First-principles data

We ran HSE06 on r2SCAN geometries on an H atom (neighbours Ga at 1.56 Å (which has 3 O); nearest O at 2.76 and 2.79 Å) at an O vacancy holding one H (charge 0; as H on metal; the missing O was bonded to 1 In, 1 Ga and 2 Zn; nearest metals Ga at 1.9 Å, Zn at 2.4 Å, Zn at 2.5 Å, In at 2.9 Å and Ga at 3.4 Å) in amorphous InGaZnO4 quenched at 270 K/ps (remark: not checked against measurements; a learned potential made the glass; this form is never the stable one in HSE06) and found that its ¹H isotropic hyperfine parameter a is 4.5 MHz, its ¹H hyperfine interaction along the principal axis of weakest coupling is 3.0 MHz, its ¹H HFCC (intermediate-magnitude principal component) is 3.1 MHz and its largest-magnitude eigenvalue of the ¹H hyperfine matrix is 7.5 MHz.